Compound; Symmetry; Functional; Result; lab value
monoclinic FeVO₄ (iron orthovanadate); C2; r²SCAN+U; "theoretical density 4.13 g/cm^3; ΔE vs. competing phases 38 meV/atom"; FeVO4 (phase not stated): density = 3.65 g/cm³ (crystalline phase)
monoclinic BaCdSb; C2/m; r²SCAN; "theoretical density 6.25 g/cm^3; ΔE vs. competing phases 26 meV/atom; cohesive energy 2.77 eV per atom"; -
trigonal CuSi₂P₃; P3₁; r²SCAN; "theoretical density 3.30 g/cm^3; ΔE vs. competing phases 7 meV/atom; cohesive energy 4.17 eV per atom"; -
orthorhombic AcCdInO₄; Pnma; r²SCAN; "theoretical density 8.58 g/cm^3; ΔE vs. competing phases 80 meV/atom; cohesive energy 4.89 eV per atom"; -
CsGaSe3; P21/c; PBE; "theoretical density 4.07 g/cm^3; ΔE vs. competing phases -5 meV/atom; cohesive energy 3.04 eV per atom"; -
Ti3V3Sb2; R32; PBE; "theoretical density 6.85 g/cm^3; ΔE vs. competing phases 57 meV/atom; cohesive energy 4.93 eV per atom; D(E_F) 1.62 per eV per atom"; -
hexagonal Cs₃Co₄O₁₂; P-6m2; r²SCAN; "theoretical density 4.14 g/cm^3; ΔE vs. competing phases 221 meV/atom; cohesive energy 3.89 eV per atom; D(E_F) 0.38 per eV per atom"; -
orthorhombic IrCuB; Fddd; PBE; "theoretical density 12.04 g/cm^3; ΔE vs. competing phases 56 meV/atom; cohesive energy 5.83 eV per atom; D(E_F) 0.08 per eV per atom"; -
orthorhombic RbEuCl₃; Pnma; PBE; "theoretical density 3.36 g/cm^3; ΔE vs. competing phases -6 meV/atom; cohesive energy 3.67 eV per atom"; -
cubic Ti₄Co₅Si₄; P-43m; r²SCAN; "theoretical density 5.74 g/cm^3; cohesive energy 5.31 eV per atom; D(E_F) 0.57 per eV per atom"; -
orthorhombic BaNiO₂; I2₁2₁2₁; r²SCAN+U; "theoretical density 5.70 g/cm^3; ΔE vs. competing phases 191 meV/atom"; -
rhombohedral CuCdOCl; R3m; r²SCAN; "theoretical density 5.06 g/cm^3; cohesive energy 3.18 eV per atom"; -
trigonal BaFe₂O₆; P-31m; r²SCAN+U; "theoretical density 4.73 g/cm^3; ΔE vs. competing phases 87 meV/atom"; -
monoclinic W₂MnRuP₄; Pc; r²SCAN; "theoretical density 9.45 g/cm^3; ΔE vs. competing phases 81 meV/atom; cohesive energy 5.34 eV per atom; D(E_F) 0.34 per eV per atom"; -
monoclinic K₂PdF₄ (potassium tetrafluoropalladate(II)); C2/m; r²SCAN; "theoretical density 3.60 g/cm^3; ΔE vs. competing phases -30 meV/atom; cohesive energy 3.72 eV per atom"; -
triclinic K₂Ba₂W₃O₁₂; P1; r²SCAN; "theoretical density 4.66 g/cm^3; cohesive energy 6.00 eV per atom"; -
monoclinic Ho₅O₅Br₃Cl₂; C2/m; r²SCAN+rVV10; "theoretical density 6.78 g/cm^3; ΔE vs. competing phases 11 meV/atom"; -
monoclinic MnRh₃Si₂; P2₁/m; r²SCAN; "theoretical density 8.50 g/cm^3; ΔE vs. competing phases 2 meV/atom; cohesive energy 5.60 eV per atom; D(E_F) 0.44 per eV per atom"; -
hexagonal InN (indium mononitride); P6₃/mmc; r²SCAN; "theoretical density 8.25 g/cm^3; ΔE vs. competing phases 355 meV/atom; cohesive energy 3.34 eV per atom; D(E_F) 0.01 per eV per atom"; "InN (P63mc): cohesive energy = 175.2 kcal/mol, or 3.799 eV per atom; InN (wurtzite, P63mc): density = 6.81 g/cm³ (300 K)"
Zr2Fe11Si6; R-3m; r²SCAN; "theoretical density 6.62 g/cm^3; cohesive energy 5.13 eV per atom; D(E_F) 0.36 per eV per atom"; -
Be2MnO4; Cmmm; r²SCAN+U; "theoretical density 4.14 g/cm^3; ΔE vs. competing phases 105 meV/atom"; -
orthorhombic Cs₂SnI₄; Cmce; r²SCAN+rVV10; "theoretical density 4.17 g/cm^3; ΔE vs. competing phases 31 meV/atom; cohesive energy 2.80 eV per atom"; -
tetragonal NpOCl₄; I4/m; r²SCAN+rVV10; "theoretical density 4.22 g/cm^3; ΔE vs. competing phases 25 meV/atom; cohesive energy 4.11 eV per atom"; -
tetragonal CsHgBrCl₂; P4/mbm; r²SCAN+rVV10; "theoretical density 5.05 g/cm^3; ΔE vs. competing phases 9 meV/atom; cohesive energy 2.51 eV per atom"; -